Computed values

compound  case  method  remark  result
wet-etch step in which aqueous OH⁻ and N(CH$_3$)$_4$⁺ together break the Si-Ge bond of the SiGe model SiH(GeH$_3$)$_2$-GeH$_3$  microsolvated by 3 additional H2O, c(preassociated etchant) = 1 mol/L, associative path  ωB97M-V/SMD//B3LYP-D4  this method missed its lab check; ωB97M-V's barriers for Ge and SiGe are far above those from measured etch rates  Gibbs energy barrier at 25 °C (largest rise from the reactants or any minimum reached first) 47.1 kJ/mol; log10 of the Eyring rate per bond in s⁻¹ (25 °C, 1 mol/L of preassociated etchant) 4.5
the aqueous oxidation of the Si-H bond of Si(SiH3)3-H (a cluster model of silicon) by H2O2  3 further explicit waters, etchant at 1 mol/L, one-step oxidation  r²SCAN-D4/SMD//B3LYP-D4  this method missed its lab check; another saddle is lower in this method  Gibbs energy barrier at 25 °C (largest rise from the reactants or any minimum reached first) 105.0 kJ/mol; log10 of the Eyring rate per bond in s⁻¹ (25 °C, 1 mol/L of etchant) -5.6